First-principles data

MgSn5O6 [Cm, monoclinic]
functional: PBE
remark: doubtful
effective mass of electrons: 0.45 m_0

TaWMoRu [F-43m, cubic]
functional: MACE-MPA-0 (machine-learned potential)
G_VRH: 94.54 GPa
Young's modulus (Voigt–Reuss–Hill average): 256.1 GPa
single-crystal elastic constant C11: 416.8 GPa
single-crystal elastic constant C12: 232.2 GPa
single-crystal elastic constant C44: 96.05 GPa
Hill-averaged Poisson ratio: 0.355

Ta2Nb2CN3 [Cm, monoclinic], +3% strain along the [100] axis, no transverse cell relaxation
functional: PBEsol
density of electronic states g(E) within roughly 0.2 eV on either side of the Fermi level: 0.331 states/eV per atom

Sn4Ge3Si5 [Cm, monoclinic], under 6 GPa pressure
functional: PET-MAD-S 1.6 (machine-learned potential)
cell volume per atom: 25 Å^3/atom

HfZrTi2N4 [Pmmm, orthorhombic]
functional: PBEsol
remark: without LO-TO splitting
highest phonon wavenumber at q = 0 (without LO–TO splitting): 626 cm-1

PbSnO2, freestanding sheet
functional: HSE06
VBM depth below vacuum: 5.2 eV

Mo (molybdenum)
functional: r2SCAN
density of electronic states g(E) within roughly 0.2 eV on either side of the Fermi level: 0.567 states/eV per atom
average Fermi velocity: 8.382 10⁵ m/s
G_VRH: 125.7 GPa
Young's modulus (Voigt–Reuss–Hill average): 326.9 GPa
single-crystal elastic constant C11: 491.8 GPa
single-crystal elastic constant C12: 163.1 GPa
experiment: shear modulus = 122 GPa (bcc), Young's modulus = 325 GPa (293 K), C11 = 460 GPa (bcc), C12 = 176 GPa (bcc, single crystal, 298 K)

α-sodium aluminum dioxide [R-3m, rhombohedral], uniaxial strain ∥ [1-100]: +1%
functional: GW (G0W0@PBE)
calculated bandgap: 7.3 eV